DFT results

With LAK ΔSCF on r2SCAN geometries, we obtain for an In atom (with a share of the trapped electrons; neighbours O at 2.10, 2.19, 2.34 and 2.63 Å; nearest metal Zn at 2.86 Å; 2.0 Å from the defect) at an O vacancy holding one H (charge -1; as H on metal; the missing O was bonded to 1 In, 2 Ga and 1 Zn; nearest metals Zn at 1.6 Å, In at 2.0 Å, Ga at 2.3 Å, In at 3.2 Å and Ga at 3.4 Å) in InGaZnO4 in a low-density amorphous state at 5.24 g/cm³ (remark: not checked against measurements; a learned potential made the glass; it may ionize in a larger cell; metals trap two of the electrons, and in HSE06 such forms are almost never as stable as charge +1; without the cell's charged background, about 0.2 eV higher per unit of positive charge) an In 3d chemical shift in binding energy, referenced to the average of all In sites in the defect-free film of -0.89 eV.